PBEsol on HSE06 geometries predicts that O_N–V_Ga in wurtzite GaN [No. 186] (charge -1, spin 1/2, about C1 symmetry, nucleus: Ga with 4 N at 1.92 to 1.95 Å, 1.93 Å from the atom with the most spin) has a nuclear quadrupole coupling constant (NQCC) of gallium-69 of -10.2 MHz and a net spin within the atom's Voronoi cell of 0.001 electrons. hybrid DFT (HSE06) gives interstitial N in beta-Ga2O3 [C2/m] (charge +2, spin 1/2, about C1 symmetry, nucleus: Ga with 6 O at 1.90 to 2.05 Å, 2.77 Å from the atom with the most spin) a nuclear quadrupole coupling constant (NQCC) of gallium-69 of 7.72 MHz, a η of 0.61, a net spin within the atom's Voronoi cell of 0.014 electrons, a local s-channel spin population (PAW-sphere projection) of 0.007 electrons, a l = 1 component of the spin population in the atom's PAW sphere of 0.009 electrons and a d-orbital spin population in the atom's PAW sphere of 0.004 electrons.